non-crystalline InGaZnO4 formed by cooling at 270 kelvin per picosecond, Zn atom (bonded to 4 O and 1 H; to 4 O without the defect; 1.93 Å from the defect) at an O vacancy holding one H (charge -1; as H on metal; the missing O was bonded to 2 In, 1 Ga and 1 Zn; nearest metals Ga at 1.8 Å, Zn at 1.9 Å, In at 2.3 Å, In at 3.5 Å and In at 3.6 Å) by LAK on r2SCAN geometries (remark: such values missed their lab check; a learned potential made the glass; metals trap two of the electrons, and in HSE06 such forms are almost never as stable as charge +1; includes a lasting rearrangement of the glass) -> C_Q(⁶⁷Zn) 34.4 MHz
low-cristobalite SiO2(101) with 4.9 single silanol groups per square nanometre, reaction O-SiMe3* + OH → O-SiMe2(OH)* + Me (ligand's substitution by a radical; following O-H* + SiMe3(NMe2) → O-SiMe3* + HNMe2; the grafted Si is bonded to one O of the surface), surface supercell of 1.63 nm² by r2SCAN+rVV10 (remark: other bonds change too) -> zero-point correction to the activation barrier (from an intermediate) 0.09 eV, difference in zero-point energy between the transition state and the separated reactants 0.09 eV, ZPE contribution to the overall reaction energy, with reactants and products both at infinite separation -0.02 eV